- TaMn₂Ga [P4/mmm, tetragonal], Sc_{Ta}, sublattice concentration 1/8: PBEsol substitution energy 0.4 eV
- Rb5CoTeO2 [P4/mmm], Ca substituting for Rb (10-fold site), 1 in 20: PBEsol substitution energy 0.2 eV